## H2Cd2O3 (space group P-3m1)
rev-vdW-DF2 results
bulk modulus: 55 GPa

## Fe2Co5Ni (space group I4/mmm)
EAM (force field) results
bulk modulus: 161 GPa

## HgZn6S7 (space group R3m)
Stillinger-Weber (force field) results
bulk modulus: 77 GPa

## BiSc3O6 (space group R-3)
MACE-MPA-0 (machine-learned potential) results
bulk modulus: 126 GPa

## orthorhombic Al4Cu2Rh (space group Cmmm)
BEEF-vdW results
bulk modulus: 124 GPa

## tetragonal CaSrTe4 (space group P4/nbm)
PET-OMat-S (machine-learned potential) results
bulk modulus: 34 GPa

## Sc2Fe2Zn (space group Immm)
PET-OMat-S (machine-learned potential) results
bulk modulus: 93 GPa

## orthorhombic CoSc2Ta (space group Imm2)
PET-OMat-S (machine-learned potential) results
bulk modulus: 92 GPa

## Sn2HfO4 (space group P42/mbc)
B3LYP results
bulk modulus: 58 GPa

## hexagonal MnS2 (space group P63mc)
rev-vdW-DF2 results
bulk modulus: 31 GPa
expt.: MnS2 (hauerite, Pa-3): bulk modulus 76 GPa (static compression)

## cubic CrMnW2 (space group Fm-3m)
PBEsol results
bulk modulus: 309 GPa

## tetragonal Fe3Mn4Ni (space group I4/mmm)
MACE-MPA-0 (machine-learned potential) results
bulk modulus: 122 GPa